Calculated properties

compound  symmetry  system  functional  remark  isotropic HFCC for ¹³C [MHz]  dipolar part of the ¹³C hyperfine interaction, (A∥ − A$_{iso}$)/2 [MHz]  atomic spin population (Voronoi partitioning) [electrons]  site-projected net spin of s character (PAW sphere) [electrons]  integrated p spin density inside the atomic PAW sphere [electrons]
4H-SiC  P63mc  B on C's site next to interstitial C, 4H polytype, charge 0, spin 1/2, on the quasi-cubic site of C, about Cs symmetry, nucleus: C with 1 B at 1.39 Å and 2 Si at 1.77 Å, with the most spin  hybrid DFT (HSE06)  this charge is never the stable one  62.2  44.9  0.463  0.017  0.249